| Compound | Case | Theory | Remark | Shortest adsorbate O–surface O bond length [Å] | O-H(surf)···O hydrogen bond length (shortest, H···O) [Å] | Maximum change in O–H bond length upon adsorption [Å] |
|---|---|---|---|---|---|---|
| OH adsorbed on hydroxylated rutile SnO2(110), with 4.7 terminal OH and 4.7 bridging OH per nm² | molecular adsorption, coverage 0.78 nm⁻² | r2SCAN+rVV10 | at best metastable, as a reacted form is lower in r2SCAN+rVV10 | 2.17 | 1.41 | -0.006 |